Compound & Space group & Case & Functional & Result \\
\hline
VFeAs2 & Pmc21 & (011) surface & DFT-r2SCAN & surface energy γ 1.04 J/m2 \\
Zr6Pb2O & P4/mnc & - & DFT-r2SCAN & average volume per atom 20.5 Å3/atom \\
rhombohedral Cu2MoBr6 & R-3, rhombohedral & - & DFT-HSE06 & calculated band-gap energy 0.30 eV \\
orthorhombic LaSnGe (021) & Cmcm, orthorhombic & - & DFT-r2SCAN & surface energy γ 0.73 J/m2 \\
tetragonal RaCd2V2O8 & I4_1/acd, tetragonal & - & r²SCAN+U & formation enthalpy -2.34 eV per atom \\
orthorhombic Ba(BF4)F & Pmn2_1, orthorhombic & compare: mixture & DFT (LDA) & calculated Eg (LDA) 8.04 eV \\
orthorhombic Y4BiSe2 & Cmcm, orthorhombic & - & DFT-HSE06 & calculated band-gap energy 0.00 eV \\
orthorhombic La2Ni2Sn & Immm, orthorhombic & - & DFT-r2SCAN & formation enthalpy -0.53 eV per atom \\
hexagonal Y2GaSe & P6_3/mmc, hexagonal & - & r²SCAN+rVV10 & formation enthalpy -1.30 eV per atom \\
orthorhombic MgB2C2 & Pnnm, orthorhombic & - & the study of doping limits (r²SCAN, against HSE06's band edges) & CBM energy minus n-type Fermi-level pinning energy 0.15 eV; p-type pinning level E_pin − E_VBM 0.11 eV \\
monoclinic Th2C2Te & C2/m, monoclinic & - & DFT-HSE06 & average volume per atom 21.7 Å3/atom \\
Zn2Ga2O5 & R3m & - & DFT-HSE06 & average volume per atom 10.9 Å3/atom \\